Calculated properties

MACE-MPA-0 (machine-learned potential) gives Ir1 Ru3 S8 [R-3] a VRH shear modulus G of 133.1 GPa, a modulus of elasticity (Hill average) of 334.8 GPa, a highest Γ-point phonon frequency of the simulation cell of 382.3 1/cm, an alloy formation enthalpy from the Pa-3 parent compounds IrS2 and RuS2 of -16.21 meV per atom, a νH of 0.258 and a vL (polycrystal) of 7.750 km/s.

r2SCAN gives a neutral Ta-on-Fe antisite defect (Ta_Fe) in langasite Ba3Fe3Si2TaO14 (periodic cell with 46 atoms) (remark: not the ground state) an average outward displacement of the defect's nearest neighbors of -0.006 angstrom and a maximum host-atom displacement of 0.720 angstrom.

WC gives C3 O1 Ti4 [Pm-3m] (remark: doubtful: it includes the strain energy of another functional's geometry) an E_form of -1.4 eV/atom.

optB88-vdW gives a neutral native Al interstitial (Al_i) in ordered Hf0.5Zr1.5AlC [P3m1] (supercell size: 32 atoms, reference: pure elements) (remark: doubtful: it includes the strain energy of another functional's geometry) a formation energy E_f of -0.8 eV.

r2SCAN gives the (010) surface of Ca2PtP [Amm2] (4.3 Å film) a surface formation energy of 0.8 J/m².

LDA predicts that Te at the Se position (Te_Se) (site 1 of 2) in C3 N1 Se4 Y8 [R-3m] (1/8 substitution) (remark: doubtful: it includes the strain energy of another functional's geometry) has a substitution energy E_sub of 1.6 eV.

r²SCAN-L predicts that Al at the Ge position (Al_Ge) (6-fold site) in C2 Ge2 Ti1 V3 [P3m1] (1/8 substitution) has a mean density of states in a window of roughly ±0.4 eV centred on EF of 0.620 states/eV per atom.

r2SCAN gives Al1 V1 W1 [P3m1] an E_form of -0.2 eV/atom.

PBEsol predicts that the (100) surface of CeIr2Ge2 [P4/nmm] (4.2 Å film) has a surface formation energy of 1.4 J/m².

r2SCAN predicts that a neutral vacant O site (Va_O) (site 1 of 2) in Ba2 Bi1 Cu1 O6 [I4/mmm] (supercell size: 40 atoms, reference: pure elements) has a formation energy E_f of 0.6 eV.

r2SCAN gives a neutral vacant Mg site (Va_Mg) (next to 1 La, 6 Mg and 3 Rh) in La1 Mg9 Rh3 [P-1] (periodic cell with 26 atoms) a mean density of states in a window of roughly ±0.4 eV centred on EF of 0.507 states/eV per atom.

HSE12s gives Ru4BeSn7 [Imma] (far pair) a mean density of states in a window of roughly ±0.4 eV centred on EF of 0.467 states/eV per atom.

rev-vdW-DF2 predicts that In1 Nb1 Pt6 [P4/mmm] has a mean density of states in a window of roughly ±0.4 eV centred on EF of 0.414 states/eV per atom.

r2SCAN gives the (100) surface of Ta8Pt [I4/mmm] (4.8 Å film) a surface formation energy of 3.3 J/m².

HISS gives a neutral vacant Al site (Va_Al) (14-fold site) in Al8 Cu4 Zr1 [Immm] (periodic cell with 26 atoms) a mean density of states in a window of roughly ±0.4 eV centred on EF of 0.226 states/eV per atom.

r2SCAN predicts that Pt at the Ag position (Pt_Ag) in Ag1 C1 Ca2 Ir1 [P4/mmm] (1/6 substitution) has a length of lattice vector a of 5.129 angstrom, a cell parameter along the c axis of 3.814 angstrom, an average nearest-neighbor distance at the 8-coordinate dopant site of 3.089 angstrom and a volumetric strain based on volume per atom of -0.556 %.

r²SCAN+D4 predicts that Po at the S position (Po_S) in In2 S2 Se1 [I4_1md] (1/16 substitution) has a substitution energy E_sub of 1.0 eV.

WC predicts that a neutral Au-on-Ge antisite defect (Au_Ge) (next to 2 Au and 1 Ge) in Au5 Ba4 Ge3 [Cm] (supercell size: 36 atoms, reference: pure elements) (remark: doubtful: it includes the strain energy of another functional's geometry) has a formation energy E_f of 0.5 eV.

r2SCAN predicts that Cl at the Se position (Cl_Se) (next to 3 Cd and 1 Zn) in Cd2 Mg1 Se6 Zn3 [Cm] (8.33% Cl substitution) has a theoretical largest Eg near the Fermi energy of 1.449 eV and a theoretical HOMO-LUMO energy gap ΔEHL of 0.000 eV.

HSE06 gives a Br2 F3 Tl5(010) slab [C2/m] (t_film = 8.6 Å) an IP of 5.9 eV.

LDA predicts that the (11-20) surface of MoAs [P-6m2] (10.0 Å film) has a mean density of states in a window of roughly ±0.2 eV centred on EF of 0.931 states/eV per atom.

r²SCAN+SOC predicts that a Ba2 O6 Se1 Sr1(110) slab [Fm-3m] (t_film = 5.9 Å) has an EA of 2.3 eV.

r2SCAN predicts that K at the La position (K_La) in double perovskite MgLa2GeO6 (1/6 substitution) has a substitution energy E_sub of 8.9 eV.

GAM predicts that an In1 La1 O1(100) slab [P4/nmm] (t_film = 4.0 Å) (remark: doubtful) has an E_vac − EF of 2.8 eV.